Simulation summary

| crystal | symmetry | case | method | remark | result |
|---|---|---|---|---|---|
| Mo2AsTe4 | R-3m | temperature: 300 | r2SCAN+rVV10 | - | average LTC at 300 K excluding isotope scattering, from r2SCAN Boltzmann transport calculations 19.96 W/mK; four-phonon scattering rate of heat-carrying phonons normalized to their total rate at 300 K (Boltzmann equation, r2SCAN functional) 5.3 %; r2SCAN BTE mean free path Λ_50 at 50% thermal conductivity accumulation at 300 K 102.7 nm |
| W2Si3As3TeS3 | P-6 | temperature: 300 | r2SCAN+rVV10 | - | average LTC at 300 K excluding isotope scattering, from r2SCAN Boltzmann transport calculations 44.46 W/mK; four-phonon scattering rate of heat-carrying phonons normalized to their total rate at 300 K (Boltzmann equation, r2SCAN functional) 7.1 %; r2SCAN BTE mean free path Λ_50 at 50% thermal conductivity accumulation at 300 K 219.0 nm |
| monoclinic Cu7Ge8MgO24 | #10 | temperature: 300 | r²SCAN | without scattering by spins | average LTC at 300 K excluding isotope scattering, from r2SCAN Boltzmann transport calculations 7.08 W/mK |
| 3R-AlCuO2 | - | temperature: 300 | r²SCAN | - | average LTC at 300 K excluding isotope scattering, from r2SCAN Boltzmann transport calculations 63.82 W/mK; four-phonon scattering rate of heat-carrying phonons normalized to their total rate at 300 K (Boltzmann equation, r2SCAN functional) 8.5 %; r2SCAN BTE mean free path Λ_50 at 50% thermal conductivity accumulation at 300 K 86.9 nm |
| tetragonal Be4CdTe5 | #115 | temperature: 300 | r2SCAN+rVV10 | - | average LTC at 300 K excluding isotope scattering, from r2SCAN Boltzmann transport calculations 14.81 W/mK; four-phonon scattering rate of heat-carrying phonons normalized to their total rate at 300 K (Boltzmann equation, r2SCAN functional) 12.1 %; r2SCAN BTE mean free path Λ_50 at 50% thermal conductivity accumulation at 300 K 61.0 nm |
| Be2Si7S16 | I-42m | temperature: 300 | r²SCAN | - | average LTC at 300 K excluding isotope scattering, from r2SCAN Boltzmann transport calculations 4.23 W/mK; four-phonon scattering rate of heat-carrying phonons normalized to their total rate at 300 K (Boltzmann equation, r2SCAN functional) 12.7 %; r2SCAN BTE mean free path Λ_50 at 50% thermal conductivity accumulation at 300 K 26.0 nm |
| rhombohedral PdS4Sn | #166 | temperature: 300 | r2SCAN+rVV10 | - | average LTC at 300 K excluding isotope scattering, from r2SCAN Boltzmann transport calculations 37.42 W/mK; four-phonon scattering rate of heat-carrying phonons normalized to their total rate at 300 K (Boltzmann equation, r2SCAN functional) 6.0 %; r2SCAN BTE mean free path Λ_50 at 50% thermal conductivity accumulation at 300 K 107.1 nm |
| rhombohedral B2OS2 | #166 | temperature: 300 | r2SCAN+rVV10 | - | average LTC at 300 K excluding isotope scattering, from r2SCAN Boltzmann transport calculations 45.02 W/mK; four-phonon scattering rate of heat-carrying phonons normalized to their total rate at 300 K (Boltzmann equation, r2SCAN functional) 8.0 %; r2SCAN BTE mean free path Λ_50 at 50% thermal conductivity accumulation at 300 K 187.0 nm |